Crystal & Symmetry & Functional & Remark & net magnetic moment μ [Bohr magnetons per atom] \\
\hline
TbFeGe2 & P21/m & r²SCAN & 4f moments left out & 0.00 \\
SrMg$_2$O$_3$ & Immm, orthorhombic & r²SCAN & - & 0.00 \\
NiAs-type PtSn & - & r²SCAN & - & 0.00 \\
Y$_2$SeS$_2$ & Immm, orthorhombic & r2SCAN+rVV10 & - & 0.00 \\